First-principles data

formula & case & functional & remark & result \\
\hline
AB-type thermal ALD of Rh on Rh(211) (A = [RhCl(PF3)2]2, B = O2) & doses: 10 Pa for 2 s then 100 Pa for 10 s, with 5 s purges & a mean-field microkinetic model on RPBE//rev-vdW-DF2 (worse than guessing on published processes) & this model missed its lab check; every site acts as a step edge in the model; saturation is unsure, as dense layers rebuild the surface; no growth of Rh; that may be false, as this functional puts deposition too far uphill; a gap in growth may be false, as a full layer can jam in the model & net Rh GPC at 100 °C 0.014 atoms/nm² \\
thermal ALD of RhSi on Si-terminated MnP-type RhSi(011) (axes b < a < c) from RhH(PF3)4, then Si2H6 & doses: 10 Pa for 2 s then 100 Pa for 10 s, with 5 s purges & a mean-field microkinetic model on optB88-vdW//rev-vdW-DF2 (worse than guessing on published processes) & this model missed its lab check; growth from the precursor alone may be false; no growth of RhSi, with solid SiP favoured; that may be false, as this functional puts deposition too far uphill & net Rh GPC at 100 °C 0.00 atoms/nm²; net Si GPC at 100 °C 0.00 atoms/nm²; net Rh GPC at 400 °C 0.066 atoms/nm²; net Si GPC at 400 °C 0.087 atoms/nm² \\